First-principles data

ωB97M-V/SMD//B3LYP-D4 with no outer waters predicts that GeOF(OH)²⁻ (aq) (singlet trigonal-pyramidal species) has a Wiberg index W_Ge–F of 0.43, a Ge–oxo Wiberg bond index of 1.07 and a Ge-OH bond order (Wiberg) of 0.59.